DFT results

LAK on r2SCAN geometries gives an O atom (bonded to 2 In and 2 Ga; to 1 In and 2 Ga without the defect; 3.20 Å from the defect) at an O vacancy (charge +2; the missing O was bonded to 1 In, 1 Ga and 1 Zn; nearest metals Ga at 2.2 Å, In at 2.3 Å, Zn at 2.3 Å, Zn at 2.7 Å and Zn at 3.2 Å) in a-InGaZnO4 model prepared by cooling at 3 K/ps (remark: such values missed their lab check; a learned potential made the glass; the sign means little, as η is near 1) a ¹⁷O quadrupolar coupling constant C_Q of 2.55 MHz.
r2SCAN predicts that C on Si's site next to interstitial K in α-quartz SiO2 (P3221) (charge +1, C1 symmetry, local vibrational mode: the 4th highest of 4, in a phonon gap) (remark: its lab check passed, but had no case like this; may depend on the cell's size and k-points) has a ¹²C→¹³C isotope shift of the harmonic frequency for the defect's C atom of -5.9 cm-1.